Task: estimate the r2SCAN+rVV10 result for VTl$_{3}$O$_{4}$ (P$\bar{3}$).
Answer: volume 19.7 Å³/atom

Q: What does r²SCAN give for TaTiSr$_{2}$O$_{5}$S (P4mm)?
A: The volume is 14.5 Å³/atom.

Q: What does r2SCAN+rVV10 give for Mg$_{2}$AsI (R$\bar{3}$m)?
A: The largest principal effective mass of holes is 2.01 m0, the VB1–VB2 splitting at the VBM is 0.00 eV and the electron DOS effective mass m*$_{DOS}$ (limited) is 1.94 m0.

Task: estimate the HSE result for In$_{2}$YNa$_{3}$O$_{6}$ (C2/m).
Answer: theoretical band gap 4.06 eV